First-principles data

| Formula | Symmetry | Functional | Result |
|---|---|---|---|
| Mo-Cu-Al compound MoCuAl₂ | P4/mmm | HSE06 hybrid DFT | density of electronic states g(E) within roughly 0.2 eV on either side of the Fermi level 0.227 states/eV per atom; spin polarization near the Fermi level 31.18 %; highest spin moment of any atom 0.619 μ_B |
| WVGeSi3 | Cm | r2SCAN meta-GGA | density of electronic states g(E) within roughly 0.2 eV on either side of the Fermi level 0.314 states/eV per atom; Drude ħω_p (rms average over x, y and z) 3.763 eV; bulk resistivity × MFP, directional mean 17.17 10⁻¹⁶ Ω m² |